DFT results

An In atom (bonded to 7 O; to 6 O without the defect; 3.19 Å from the defect) at an O vacancy with one H 3.7 Å away (charge -1; as H on metal; the missing O was bonded to 3 In; the metals nearest to the vacant site are In at 1.9 Å, In at 2.0 Å, In at 2.4 Å, In at 2.7 Å and Zn at 4.0 Å) in amorphous In-Zn-O with In:Zn = 5:1 was studied in LAK on r2SCAN geometries (remark: such values missed their lab check, which had only other elements; a learned potential made the glass; the structure isn't a minimum in HSE06; it may ionize in a larger cell; metals trap two of the electrons, and in HSE06 such forms are almost never as stable as charge +1), where its quadrupole coupling C_Q of ¹¹⁵In equals 212 MHz.
Within HSE06 on r2SCAN geometries, an In atom (bonded to 5 O at 2.07 to 2.17 Å) in a-InGaZnO (In:Ga:Zn = 1:4:1) (quenched sample no. 5, free of defects) (remark: such values missed their lab check, which had only other elements; a learned potential made the glass) is found to have a quadrupole coupling C_Q of ¹¹⁵In of -212 MHz.
An In atom (bonded to 5 O; 4.00 Å from the defect) at interstitial H (charge -1; as H on metal; nearest metals Zn at 1.6 Å, In at 1.9 Å, In at 2.8 Å, Ga at 3.1 Å and In at 3.4 Å) in amorphous In-Ga-Zn oxide (In:Ga:Zn = 3:2:1) was studied in LAK on r2SCAN geometries (remark: such values missed their lab check, which had only other elements; a learned potential made the glass; usually not the lowest form at this charge; includes a lasting rearrangement of the glass; the sign means little, as η is near 1), where its quadrupole coupling C_Q of ¹¹⁵In equals -109 MHz.
Within DFT-r2SCAN, an In atom (bonded to 6 O at 2.12 to 2.31 Å) in amorphous In-Ga-O with In:Ga = 1:1 (quenched sample no. 8, free of defects) (remark: such values missed their lab check, which had only other elements; a learned potential made the glass) is found to have a quadrupole coupling C_Q of ¹¹⁵In of -205 MHz and a field-gradient asymmetry η of 0.62.